Relaxed structures from a DFT study of the reaction Rh(acac)(cod)* + O* → Rh(cyclo[CCH2CH2CHCHCH2CH2CH])(acac)* + OH* on Rh(211) precovered with 7.9 O per nm²

They can include metastable forms and reference structures, such as a clean host or a free molecule. Learned potentials proposed many of the starting structures, and made any amorphous part.

A slab (O14Rh120), relaxed in rev-vdW-DF2 with the first 60 atoms held:
134
Lattice="13.4753 0 0 -2.6951 13.2031 0 0 0 27.5" pbc="T T F"
Rh 6.738 0 6
Rh -0.27 1.32 6
Rh 6.199 2.641 6
Rh -0.808 3.961 6
Rh 5.66 5.281 6
Rh -1.347 6.601 6
Rh 5.121 7.922 6
Rh -1.887 9.242 6
Rh 4.582 10.562 6
Rh -2.426 11.883 6
Rh 2.156 0.44 6.778
Rh 8.624 1.76 6.778
Rh 1.617 3.081 6.778
Rh 8.085 4.401 6.778
Rh 1.078 5.721 6.778
Rh 7.546 7.042 6.778
Rh 0.539 8.362 6.778
Rh 7.007 9.682 6.778
Rh 0 11.002 6.778
Rh 6.468 12.323 6.778
Rh 11.05 0.88 7.556
Rh 4.043 2.2 7.556
Rh 10.511 3.521 7.556
Rh 3.504 4.841 7.556
Rh 9.972 6.161 7.556
Rh 2.965 7.482 7.556
Rh 9.433 8.802 7.556
Rh 2.426 10.122 7.556
Rh 8.894 11.443 7.556
Rh 1.887 12.763 7.556
Rh 0 0 8.334
Rh 6.468 1.32 8.334
Rh -0.539 2.641 8.334
Rh 5.929 3.961 8.334
Rh -1.078 5.281 8.334
Rh 5.39 6.601 8.334
Rh -1.617 7.922 8.334
Rh 4.851 9.242 8.334
Rh -2.156 10.562 8.334
Rh 4.312 11.883 8.334
Rh 8.894 0.44 9.112
Rh 1.887 1.76 9.112
Rh 8.355 3.081 9.112
Rh 1.347 4.401 9.112
Rh 7.816 5.721 9.112
Rh 0.808 7.042 9.112
Rh 7.277 8.362 9.112
Rh 0.27 9.682 9.112
Rh 6.738 11.002 9.112
Rh -0.269 12.323 9.112
Rh 4.312 0.88 9.89
Rh 10.78 2.2 9.89
Rh 3.773 3.521 9.89
Rh 10.241 4.841 9.89
Rh 3.234 6.161 9.89
Rh 9.702 7.482 9.89
Rh 2.695 8.802 9.89
Rh 9.163 10.122 9.89
Rh 2.156 11.443 9.89
Rh 8.624 12.763 9.89
Rh 12.661 3.969 10.649
Rh 5.642 5.263 10.621
Rh 5.102 7.912 10.635
Rh 11.578 9.247 10.633
Rh 4.578 10.556 10.641
Rh -2.427 11.906 10.646
Rh 13.191 1.327 10.667
Rh 6.195 2.621 10.654
Rh 12.098 6.615 10.672
Rh 4.035 13.173 10.688
Rh 2.142 0.442 11.438
Rh 8.61 1.741 11.408
Rh 1.609 3.089 11.37
Rh 1.056 5.723 11.408
Rh 7.521 7.022 11.403
Rh 0.494 8.363 11.418
Rh 6.997 9.661 11.409
Rh 0.007 11.012 11.392
Rh 8.058 4.362 11.45
Rh 6.451 12.304 11.49
Rh 11.036 0.896 12.182
Rh 4.019 2.211 12.189
Rh 10.524 3.509 12.168
Rh 3.48 4.843 12.191
Rh 9.947 6.129 12.164
Rh 2.944 7.494 12.161
Rh 9.418 8.795 12.178
Rh 2.415 10.126 12.195
Rh 8.906 11.427 12.172
Rh 1.88 12.787 12.181
Rh 5.336 6.543 12.944
Rh -2.157 10.601 12.93
Rh 0.008 0.04 13.018
Rh 6.409 1.293 13.044
Rh 5.89 3.959 12.957
Rh 12.378 5.33 13.011
Rh 4.855 9.157 12.967
Rh 12.884 2.705 13.09
Rh 11.836 7.963 13.133
Rh 4.328 11.778 13.101
Rh 1.855 1.84 13.729
Rh 7.721 5.66 13.723
Rh 0.782 7.078 13.693
Rh 1.39 4.508 13.789
Rh 7.278 8.245 13.842
Rh 0.354 9.651 13.783
Rh 6.807 10.943 13.802
Rh -0.281 12.463 13.837
Rh 8.86 0.343 13.852
Rh 8.277 3.104 13.86
Rh 10.279 4.822 14.441
Rh 10.775 2.163 14.543
Rh 3.867 3.712 14.544
Rh 3.217 6.229 14.507
Rh 4.254 1.042 14.642
Rh 9.626 7.269 14.589
Rh 2.837 9.032 14.633
O 5.905 9.358 14.639
Rh 9.424 9.96 14.624
O -1.032 10.758 14.555
Rh 2.099 11.618 14.62
Rh 8.769 12.755 14.633
O 7.433 1.505 14.682
O 0.546 2.978 14.704
O 10.924 8.638 14.847
O 3.788 10.837 14.91
O 10.594 13.128 14.936
O 7.821 6.89 15.261
O 8.06 11.062 15.406
O 10.041 0.579 15.491
O 9.523 3.412 15.479
O 0.789 12.662 15.552
O 4.502 2.521 15.806
O 3.314 7.589 15.753
